{"formula": "ThSrF6", "sg": "Fm-3m", "xc": "optB86b-vdW", "electron effective mass [mₑ]": 0.67}
{"formula": "Lu2BrClI4", "sg": "Pm", "xc": "mTASK", "remark": "doubtful", "electron effective mass [mₑ]": 0.96}
{"formula": "Ga3B2NP4", "sg": "R3m", "xc": "HSE06", "electron effective mass [mₑ]": 0.23}
{"formula": "ScSiSe3", "sg": "R-3", "xc": "HSE06+D3(BJ)", "electron effective mass [mₑ]": 0.71}
{"formula": "WMo3S12", "sg": "P4", "xc": "TM", "electron effective mass [mₑ]": 0.41}
{"formula": "KHg2InSe4", "sg": "I222", "xc": "r2SCAN", "electron effective mass [mₑ]": 0.27}
{"formula": "GaCuSeS", "sg": "Cc", "xc": "PBEsol", "electron effective mass [mₑ]": 0.08}
{"formula": "Zn2KRbAs2", "sg": "P-3m1", "xc": "PBEsol", "electron effective mass [mₑ]": 0.04}